First-principles data

BaRhGe3 in I4mm, r2SCAN structure by r²SCAN => ballistic conductance per unit area across the (001) plane 0.402 ×10¹⁵ S/m², ballistic conductance per unit area across the (100) plane 0.343 ×10¹⁵ S/m², ballistic conductance per unit area across the (110) plane 0.335 ×10¹⁵ S/m², ballistic conductance per unit area across the (101) plane 0.370 ×10¹⁵ S/m², ballistic conductance per unit area across the (111) plane 0.349 ×10¹⁵ S/m²
LaPdO3 in Pnma, r2SCAN structure, axes c < a < b by PBEsol => ballistic conductance per unit area across the (001) plane 0.480 ×10¹⁵ S/m², ballistic conductance per unit area across the (100) plane 0.508 ×10¹⁵ S/m², ballistic conductance per unit area across the (010) plane 0.218 ×10¹⁵ S/m², ballistic conductance per unit area across the (110) plane 0.422 ×10¹⁵ S/m², ballistic conductance per unit area across the (101) plane 0.422 ×10¹⁵ S/m², ballistic conductance per unit area across the (011) plane 0.403 ×10¹⁵ S/m²
Ta2Be17 in R-3m, r2SCAN structure by PBEsol => ballistic conductance per unit area across the (0001) plane 0.506 ×10¹⁵ S/m², ballistic conductance per unit area across the (10-10) plane 0.471 ×10¹⁵ S/m², ballistic conductance per unit area across the (11-20) plane 0.467 ×10¹⁵ S/m², ballistic conductance per unit area across the (10-11) plane 0.484 ×10¹⁵ S/m²
YAlSi in Cmcm, r2SCAN structure, axes a < c < b by LAK => ballistic conductance per unit area across the (111) plane 0.437 ×10¹⁵ S/m²